First-principles data

## CH2C* → CHC* + H* on Ir(111) precovered with 3.9 I/nm², A = 1.03 nm²
rev-vdW-DF2 results
breaking C-H bond distance at the TS: 1.64 Å
abs(ν_imag) at the TS, rigid slab: 1007 cm-1
net atomic Bader charges summed over the adsorbate in the transition state: -0.45 e
ΔZPE‡ (forward): -0.21 eV

## decomposition CH3NCH2* → CH2NCH2* + H* over Si-terminated PtSi(011), indexed with b < a < c
rev-vdW-DF2 results
remark: the barrier may be too low, as DFT didn't follow the whole path
breaking C-H bond distance at the TS: 1.98 Å
abs(ν_imag) at the TS, rigid slab: 102 cm-1
net atomic Bader charges summed over the adsorbate in the transition state: -0.94 e
ΔZPE‡ (forward): -0.14 eV